DFT results

methylated amorphous SiO₂ as a model for SiOCH, with 2.8 Si–CH₃ nm⁻² and 1.4 OH nm⁻², reaction OH* + nPrCOOH → C4H7O2* + H2O (nPrCOOH = butanoic acid), supercell area 1.45 nm², p_gas = 10 Pa | transition-state theory on r2SCAN+rVV10 (remark: not checked against measurements; one patch of a glass that a learned potential made; the slab may have a lower form) | Arrhenius desorption energy E_des of the gaseous product, T = 250 °C 0.28 eV | log10(A_des / s⁻¹) for the gaseous product at 250 °C 14.7 | decadic logarithm of the rate constant for release of the gaseous product from the surface in s⁻¹ at 250 °C 12.0